Simulation summary

Crystal & Symmetry & Case & Functional & Remark & Result \\
\hline
monoclinic hafnium(IV) oxide & P2$_1$/c, #14 & complex of hydrogen at an interstitial site and hafnium-site titanium, total spin moment of 1 μB in the -2 charge state and 2 μB in the -3 charge state & r2SCAN & the pair isn't bound at some charges; one charge would lose its carrier to a band & ΔQ (-2/-3) 1.52 amu^½ Å; ΔR$_{max}$ between charge states -2 and -3 0.14 Å \\
Si (elemental silicon) & - & complex of substitutional zinc and substitutional antimony, total spin moment of 1 μB in the 0 charge state and 0 μB in the -1 charge state & HISS & - & ΔQ (0/-1) 1.49 amu^½ Å; ΔR$_{max}$ between charge states 0 and -1 0.10 Å \\